Formula; Space group; System; Functional; Remark; Energy of formation [eV]
CaRh2O6; P-31m; neutral Rh interstitial, 27-atom cell, from the pure elements; DFT-PBEsol; doubtful; -1.30